First-principles data

Compound & Symmetry & Method & Result \\
\hline
LuHfNi4 & F-43m & r²SCAN & density ρ 11.74 g/cm^3; formation energy with respect to competing phases 46 meV per atom; E_coh per atom 5.32 eV atom⁻¹; density of states at the Fermi energy 0.63 per eV per atom \\
Na2CdTiS4 & P2/c & r2SCAN+rVV10 & density ρ 3.53 g/cm^3; formation energy with respect to competing phases 25 meV per atom; E_coh per atom 3.91 eV atom⁻¹ \\